DFT results

Formula	System	Theory	Remark	σ$_{peak}$ (O K-edge absorption, 1st of 3 peaks) [Mb]	Cross section at the 2nd of 3 maxima in the O K-edge NEXAFS [Mb]	Maximum cross-section of the 3rd of 3 peaks in the O K-edge absorption spectrum [Mb]
amorphous InGaZnO4 (cooled at 270 K/ps)	O atom (neighbours Ga at 1.84 Å (which has 5 O), Zn at 1.92 Å (4 O), In at 2.10 Å (5 O)), defect-free, quenched sample 3, 1 eV broadening, energy scale calibrated to ZnO's measured peak	r2SCAN with a full core hole	not checked against measurements; a learned potential made the glass	1.14	0.60	0.45